{"formula": "hexagonal CdS", "case": "oxygen incorporated on the sulfur sublattice", "xc": "r2SCAN+rVV10 with HSE06 band edges", "only stable charge state [e]": 0.00}